DFT results

A surface Hf atom (bonded to 6 O; 0.8 Å below the adsorbate-free surface's top heavy atom) beside intact adsorbed C2H4 on pristine (001) facet of m-HfO2 (adsorbed at a surface density of 0.95 × 10¹⁴ per cm²) was studied in r2SCAN ΔSCF on r2SCAN+rVV10 geometries (remark: its lab check passed, but had no case like this; the surface is metastable, as it has a lower form; its calibration, in a metal, may not carry over; a bond of the surface opens; less sure for a transition metal in a compound), where its Hf 4f7/2 binding energy (referenced to the vacuum level of the adsorbate-free surface, calibrated to one measured line) equals 22.16 eV.